{"formula": "barium molybdate", "sg": "P2_1/c", "case": "temperature: 400", "xc": "r2SCAN+U", "c-axis lattice thermal conductivity at 400 K from the Boltzmann transport equation with r2SCAN+U [W m⁻¹ K⁻¹]": 0.78}